Calculated properties

When Si3Sn (Pm-3m) is calculated with HSE06 (remark: doubtful), the electronic density of states near the Fermi level (within about 0.2 eV) is 0.388 states/eV per atom.
When CsLiMgTe2 (I-4m2) is calculated with SCAN+rVV10, the harmonic average of the effective mass of holes over crystal directions is 1.021 m_e.
When cinnabar-type mercuric selenide (P3221) is calculated with HSE06+D3(BJ), the theoretical bandgap is 1.24 eV. Experimentally, HgSe (F-43m) has a band gap of 0.0 eV (zero-gap material).
When Cd2GaAl2 (P2/m) is calculated with vdW-DF-cx (remark: doubtful: it includes the strain energy of another functional's geometry), the formation energy from the elements is 0.15 eV atom⁻¹.
When HgNi (Pm-3m) is calculated with LDA, the electronic density of states near the Fermi level (within about 0.2 eV) is 0.622 states/eV per atom and the ⟨v_F⟩ is 5.387 10⁵ m/s.
When RhAl (rhodium aluminide) (P2/m) is calculated with PBEsol, the volume is 13.7 A^3/atom.
We ran r2SCAN on CsKBr2 (R-3m) (at 1 GPa) (remark: without LO-TO splitting) and found that its top zone-centre optical mode is 132 cm^-1.
We ran r2SCAN on K2GaBC2 (C2/m) and found that its electronic density of states near the Fermi level (within about 0.4 eV) is 0.133 states/eV per atom, its highest Γ-point phonon frequency of the simulation cell is 963.5 cm^-1 and its enthalpy of mixing ΔH_mix from the P63/mmc end members KBC and KGaC is 114.6 meV atom⁻¹.